Calculated properties

At the HSE12 level, the (010) surface of Cd2HgSeTe2 in Cmc21 (3.9 Å film) shows an IP of 6.0 eV. At the r2SCAN+D3(BJ)-ATM level, a neutral vacancy on the N sublattice (VN) in RuLaNAs in P4/nmm (pure-element reservoirs, 32-atom supercell) shows an E_form of 1.5 eV. At the HISS level, a (10-10) slab of CuHf6Te2 (approximately 13 Å thick, indexed in the unit cell of the ordered structure) shows a computed band-gap energy of 0.0 eV. At the r2SCAN level, AlCoIrMg(110) in F-43m (4.2 Å thin film) shows an electronic density of states near the Fermi level (within about 0.2 eV) of 0.507 states/eV per atom, a spin polarization around the Fermi energy of -36.88 % and a largest single-site spin moment (m_max) of 1.861 μ_B. According to BLYP+D3(BJ), CaAs2(010) in P21/m (9.4 Å thin film) has a computed band-gap energy of 0.0 eV. At the HSE06 level, Sr5Si4 in C2/m shows a computed band-gap energy of 0.0 eV. At the rev-vdW-DF2 level, pyrite-type GeN2(001) in Pa-3 (4.7 Å thin film) shows a CBM depth below vacuum of 4.6 eV. According to MGGAC, Ti3Tl3Cs6Br16Cl2 in I4mm (large pair separation) has a net spin magnetic moment per cell of 2.999 μ_B and a largest single-site spin moment (m_max) of 0.937 μ_B. At the r2SCAN level, Cu4Sc2Y2O4TeSe3 in I4mm shows a mixing enthalpy with respect to P4mm YScCu2O2Se2 and P4mm YScCu2O2Te2 of 0.090 meV atom⁻¹. According to r2SCAN+D4, neutral S on the Te site (STe) (site 1 of 2) in Cd4STe3 in P-4m2 (pure-element reservoirs, 32-atom supercell) has an E_form of -0.5 eV. At the MACE-MPA-0 (machine-learned potential) level, RbKAg2Te2 in P-3m1 shows a compression modulus of 21 GPa. According to HSE06, Ga2TiF8(010) in C2/m (10.3 Å thin film) has a computed band-gap energy of 2.4 eV. At the PBEsol level, BiIr2O6(11-20) in P-31m (7.9 Å thin film) (remark: not the ground state; doubtful) shows a work function Φ of 5.7 eV. At the MACE-MPA-0 (machine-learned potential) level, Zr2Sc2O7(110) in C2/m (5.3 Å thin film) shows a surface energy σ of 0.8 J m⁻². According to HSE06, LaSeO3F(001) in P21/m (20.1 Å thin film) has a computed band-gap energy of 5.2 eV. According to HSE06, a neutral Mg interstitial (Mg_i) in AgMg2O6I in R3 (40-atom host supercell) has a computed energy gap between occupied and unoccupied states of 1.792 eV. At the HSE06 level, K3OBr(100) in P4/mbm (18.2 Å thin film) shows a surface energy σ of 0.3 J m⁻². According to BEEF-vdW, Tl2Ag2USe4 in C2/m has an electronic density of states near the Fermi level (within about 0.2 eV) of 0.393 states/eV per atom, a spin polarization around the Fermi energy of 99.82 % and a largest single-site spin moment (m_max) of 2.137 μ_B. At the r2SCAN level, Ru2LaP2(101) in I4/mmm (7.5 Å thin film) shows an electronic density of states near the Fermi level (within about 0.2 eV) of 0.743 states/eV per atom. At the rev-vdW-DF2 level, a neutral Ru interstitial (Ru_i) in SnRuLa in C2/m (36-atom host supercell) shows an electronic density of states near the Fermi level (within about 0.4 eV) of 0.598 states/eV per atom. According to HISS, double perovskite IrCeSr2O6 has a largest single-site spin moment (m_max) of 0.559 μ_B. According to PBEsol, AgMo6(010) in Fmmm (4.4 Å thin film) has a surface energy σ of 2.5 J m⁻². According to HSE06, Ti3NbO8 in Pmm2 has an electronic density of states near the Fermi level (within about 0.4 eV) of 0.271 states/eV per atom. According to PBEsol, PtMn3(311) in Pm-3m (6.5 Å thin film) (remark: doubtful) has a surface energy σ of 2.8 J m⁻². According to HSE06, a Ga substitutional on Al (GaAl) (next to 8 Al, 2 Sc and 2 Ti) in Al6TiSc in P4/mmm (sublattice concentration 1/24) has an electronic density of states near the Fermi level (within about 0.4 eV) of 0.325 states/eV per atom. At the r2SCAN level, a neutral Ge vacancy (next to 1 Si and 3 Sn) in Si7Ge2Sn5 in Cm (42-atom cell, from the pure elements) (remark: doubtful) shows an E_form of 1.7 eV. At the HSE06 level, a Ta substitutional on vanadium (Ta_V) (site 2 of 4) in AlV8Nb3 in P3m1 (sublattice concentration 1/24) shows a substitution energy E_sub of 0.5 eV. According to PBEsol, the (010) surface of SnTiO3 in P21/m (5.6 Å film) has a surface energy σ of 0.6 J m⁻². According to PBEsol, Bi2In3Ca in C2/c has an electronic density of states near the Fermi level (within about 0.4 eV) of 0.444 states/eV per atom. At the r2SCAN+D3(BJ)-ATM level, a Bi substitutional on Hf (BiHf) in HfAg2RbCsSe4 in P2 (sublattice concentration 1/4) shows a substitution energy E_sub of 5.2 eV. According to HSE06, the (11-20) surface of YHfN2 in R-3m (8.2 Å film) has an electronic density of states near the Fermi level (within about 0.2 eV) of 0.374 states/eV per atom. At the r2SCAN level, a neutral vacancy on the Al sublattice (VAl) (site 1 of 3) in AlCu2Ti in P4mm (48-atom host supercell) shows a mean radial displacement of the defect's first coordination shell (positive outward) of -0.098 Å and a largest displacement of a host atom of 0.292 Å.